Computed values

- beta-lithium aluminide in Fd-3m, #227, (110) in-plane biaxial strain of +1.5%: r2SCAN dimensionless electron–phonon coupling λ_el-ph 0.239, electron mean free path at 300 K 13.74 nm
- cubic ZrAuCu4 in F-43m, #216: PBEsol dimensionless electron–phonon coupling λ_el-ph 0.545, electron mean free path at 300 K 3.352 nm
- C54 titanium disilicide, (100) in-plane biaxial strain of -0.8%: r2SCAN dimensionless electron–phonon coupling λ_el-ph 0.287, electron mean free path at 300 K 12.89 nm
- cubic NbNiGe in F-43m, #216: PBEsol (remark: doubtful: two programs disagree under PBEsol) dimensionless electron–phonon coupling λ_el-ph 1.215
- orthorhombic YCoAl2 in Cmcm, #63: r2SCAN dimensionless electron–phonon coupling λ_el-ph 0.450, electron mean free path at 300 K 3.927 nm
- orthorhombic La2PdPt in Amm2, #38, lattice fixed to that of La2PdCu: r2SCAN dimensionless electron–phonon coupling λ_el-ph 0.441, electron mean free path at 300 K 6.018 nm
- ZrIr2Zn in Fm-3m: PBEsol dimensionless electron–phonon coupling λ_el-ph 0.051, electron mean free path at 300 K 53.64 nm
- orthorhombic Y3Zr in Pmm2, #25: PBEsol dimensionless electron–phonon coupling λ_el-ph 0.848, electron mean free path at 300 K 1.684 nm
- orthorhombic TiRu7 in Fmm2, #42: r2SCAN dimensionless electron–phonon coupling λ_el-ph 0.671, electron mean free path at 300 K 3.762 nm
- cubic MgYPdAu in F-43m, #216: r2SCAN dimensionless electron–phonon coupling λ_el-ph 0.781, electron mean free path at 300 K 4.421 nm
- Ta2Ti4CN2 in C2: r2SCAN dimensionless electron–phonon coupling λ_el-ph 0.684, electron mean free path at 300 K 1.982 nm
- TiAs in P63/mmc, +1.5% uniaxial strain along [11-20]: PBEsol dimensionless electron–phonon coupling λ_el-ph 0.170, electron mean free path at 300 K 7.642 nm
- bcc tungsten, under uniaxial strain of +2.25% in the [110] direction: r2SCAN dimensionless electron–phonon coupling λ_el-ph 0.261, electron mean free path at 300 K 18.77 nm; vs expt.: unstrained W (Im-3m): electron–phonon coupling constant 0.28 (bulk value)
- orthorhombic discandium carbide in Pnnm, #58: PBEsol (remark: doubtful) dimensionless electron–phonon coupling λ_el-ph 0.518, electron mean free path at 300 K 1.957 nm
- orthorhombic LaZr3 in Pmm2, #25: PBEsol (remark: doubtful) dimensionless electron–phonon coupling λ_el-ph 1.361, electron mean free path at 300 K 1.364 nm
- cubic zirconium monosilicide in Fm-3m, #225: r2SCAN dimensionless electron–phonon coupling λ_el-ph 0.183, electron mean free path at 300 K 14.32 nm
- orthorhombic CaCuGa2Si in Imm2, #44: r2SCAN dimensionless electron–phonon coupling λ_el-ph 0.317, electron mean free path at 300 K 13.50 nm
- cubic ordered Mg0.5Zn0.5Rh in Fm-3m, #225, lattice fixed to that of MgRh2Si: PBEsol dimensionless electron–phonon coupling λ_el-ph 0.231, electron mean free path at 300 K 13.86 nm
- orthorhombic LaCu4In in Cmmm, #65: r2SCAN dimensionless electron–phonon coupling λ_el-ph 0.408, electron mean free path at 300 K 6.116 nm
- ScTiMo4 in F-43m, on the lattice of ScHfMo4: r2SCAN dimensionless electron–phonon coupling λ_el-ph 0.382, electron mean free path at 300 K 5.832 nm
- monoclinic Ti4GaSn in C2/m, #12: r2SCAN dimensionless electron–phonon coupling λ_el-ph 0.253, electron mean free path at 300 K 6.087 nm
- Al4N2PSb in Pm, +0.5% uniaxial strain along [001]: PBEsol (remark: doubtful) dimensionless electron–phonon coupling λ_el-ph 1.131, electron mean free path at 300 K 7.064 nm
- cubic Mo2WAl in Fm-3m, #225, lattice fixed to that of Ti2WAl: r2SCAN dimensionless electron–phonon coupling λ_el-ph 0.554, electron mean free path at 300 K 3.981 nm
- cubic AuLi in P213, #198, lattice fixed to that of AuZn: PBEsol dimensionless electron–phonon coupling λ_el-ph 0.426, electron mean free path at 300 K 8.009 nm